Computed values

* CrAl4 (space group I4/m), no spin: vdW-DF-cx density of states within about 0.4 eV of the Fermi level 0.552 states/eV per atom
* Ti2MgCaO6 (space group Pmn21, #31): r2SCAN meta-GGA formation energy -3.33 eV/atom